First-principles data

[DFT (r2SCAN)] Ba5Ni2VO10 [I4/mmm]: highest spin magnetic moment among all atomic sites = 1.240 μ_B
[DFT (r2SCAN)] Y5CoHg4 [#123], under an applied pressure of 2 GPa (remark: doubtful): highest spin magnetic moment among all atomic sites = 1.600 μ_B
[DFT (r2SCAN)] Y2ZnMnO6 [#12], FM ordering: highest spin magnetic moment among all atomic sites = 2.823 μ_B
[DFT (PBEsol)] MgCo2 [#227], spin arrangement: tetrahedral: highest spin magnetic moment among all atomic sites = 0.532 μ_B
[PBEsol+SOC] Cd2CrAl3O8 [#166], [11-20]–[0001] shear strain: +3.38%: highest spin magnetic moment among all atomic sites = 2.820 μ_B, max. abs. orbital moment on a single atom = 0.025 μ_B
[hybrid DFT (HSE06)] VGaF3 [#221], +1% (001) biaxial strain: highest spin magnetic moment among all atomic sites = 2.418 μ_B, ΔE vs. the undeformed cell = 1.489 meV per atom, average in-plane normal stress (+ tensile, − compressive) = 1.635 GPa
[hybrid DFT (HSE06)] MgMn3Te4 [#215] (remark: not the ground state): highest spin magnetic moment among all atomic sites = 4.515 μ_B
[HLE17] Cs4IrS4 [C2/m], +3% uniaxial strain along [100] (remark: not the ground state): highest spin magnetic moment among all atomic sites = 0.381 μ_B
[SCAN0] MgMnMo2O8 [#3], +1% (010) biaxial strain: highest spin magnetic moment among all atomic sites = 4.581 μ_B
[DFT (PBEsol)] Ca2NiN2 [#139], [001]–[110] shear strain: +1.2% (remark: doubtful: it relaxed to a cell whose proportions differ from the given one's by over 8%): highest spin magnetic moment among all atomic sites = 0.912 μ_B, ΔE vs. the undeformed cell = 0.247 meV per atom, shear stress τ = 0.442 GPa
[DFT (r2SCAN)] PrTiGe [#129], +1.6% (100) biaxial strain: highest spin magnetic moment among all atomic sites = 2.149 μ_B
[hybrid DFT (HSE06)] Na2TlFeO4 [#10]: highest spin magnetic moment among all atomic sites = 4.215 μ_B
[BEEF-vdW] Sr2UCu2S5 [#12]: highest spin magnetic moment among all atomic sites = 2.051 μ_B
[r²SCAN+rVV10] LuCoGaO4 [Cm]: highest spin magnetic moment among all atomic sites = 2.517 μ_B
[AK13] CuZnP2O7 [#15]: highest spin magnetic moment among all atomic sites = 0.720 μ_B
[PBEsol+SOC] FeOI [#13]: highest spin magnetic moment among all atomic sites = 3.572 μ_B, max. abs. orbital moment on a single atom = 0.053 μ_B
[hybrid DFT (HSE06)] BaOsF6 [R-3m], at 10 GPa (remark: doubtful: the result may have an error that comes from the set-up or the analysis): highest spin magnetic moment among all atomic sites = 1.219 μ_B
[PBEsol+SOC] CsUAuSe3 [#63]: highest spin magnetic moment among all atomic sites = 1.700 μ_B, max. abs. orbital moment on a single atom = 2.586 μ_B
[DFT (PBEsol)] MnRe2O8 [#164] (remark: not the ground state): highest spin magnetic moment among all atomic sites = 4.649 μ_B
[hybrid DFT (HSE06)] C12H14MnN4O14 [#2], under an applied pressure of 1.5 GPa: highest spin magnetic moment among all atomic sites = 4.141 μ_B
[HISS] Cr3Se4 [P-1], +1.5% biaxial strain in the (001) plane: highest spin magnetic moment among all atomic sites = 3.368 μ_B [experiment: unstrained Cr3Se4 (C2/m): ordered moment 4 μB (for Cr, 4.2 K, Cr I site)]
[hybrid DFT (HSE06)] A-Gd2O3, +1.6% biaxial strain parallel to (11-20), zero out-of-plane strain: highest spin magnetic moment among all atomic sites = 6.846 μ_B
[TM] Ba3SrFe2O9 [#164]: highest spin magnetic moment among all atomic sites = 2.250 μ_B
[hybrid DFT (HSE06)] ScNiCr2O6 [#146], ε_[11-20] = -3.6%, uniaxial: highest spin magnetic moment among all atomic sites = 2.815 μ_B